DFT results

C5Nb2Ta3 in C2/m, ε_biax = +2.4% in the (001) plane
functional: DFT-PBE
calculated band-gap energy: 0.00 eV